First-principles data

NdSbSe (Pnma) | r²SCAN | mass density: 7.03 g cm⁻³ | energy relative to the most stable decomposition products: -76 meV atom⁻¹ | electronic DOS g(E<sub>F</sub>): 0.02 per eV per atom
rhombohedral HoOF | optB86b-vdW | mass density: 8.58 g cm⁻³ | energy relative to the most stable decomposition products: -27 meV atom⁻¹; vs experiment: HoOF (phase not stated): density 8.4 g/cm³